InAuY4O [Cmcm, No. 63]
functional: r2SCAN meta-GGA
mean atoms-in-molecules (AIM) charge on Y: 1.61 e
mean atoms-in-molecules (AIM) charge on Au: -2.60 e
mean atoms-in-molecules (AIM) charge on In: -2.28 e
mean atoms-in-molecules (AIM) charge on O: -1.55 e

RhZrY [P-62m, No. 189]
functional: r2SCAN meta-GGA
V_zz at the Y nucleus: 3.21 ×10²¹ V/m²
asymmetry parameter η of the Y EFG tensor: 0.37
V_zz at the Zr nucleus: 2.01 ×10²¹ V/m²
asymmetry parameter η of the Zr EFG tensor: 0.57
Zr quadrupolar coupling constant C_Q (absolute value): 8.54 MHz
highest Zr NQR frequency: 2.43 MHz

Mg3Rh8B6 [Fmmm]
functional: r2SCAN meta-GGA
second-order elastic constant C11: 335 GPa
second-order elastic constant C12: 111 GPa
second-order elastic constant C13: 103 GPa
second-order elastic constant C22: 254 GPa
second-order elastic constant C23: 112 GPa
second-order elastic constant C33: 417 GPa

SrO [P63/mmc, No. 194]
functional: r2SCAN meta-GGA
m_h (∥ ab): 3.1 m_0
hole effective mass along the c axis: 0.42 m_0